HSE06 on r2SCAN geometries gives the recoil ejection of F from the surface of reconstructed clean m-HfO2(001) surface, subsequently with O exchanged for 2 F (8.5 per nm²) (PKA: F with 3 F–Hf bonds to the surface, depth from topmost atom: 2.54 Å, direction: outward normal, cell: 1.06 nm², temperature: 0 K) (remark: not checked against measurements) an energy required to fully detach neutral F without re-optimisation of any atomic positions of 7.17 eV.